α-cristobalite SiO2(101) surface with 4.9 single silanol groups per nm², band of the O-H stretch of weakly hydrogen-bonded OH bonded to Si (one mode per cell) at the reacting site after the step O-H* + SiMe3(NC4H8) → O-SiMe2(NC4H8)* + CH4, 1.6 nm² surface cell | PBEsol (remark: such values missed their lab check in r2SCAN+rVV10; the product may have lower forms) | ω_harm 3544 cm⁻¹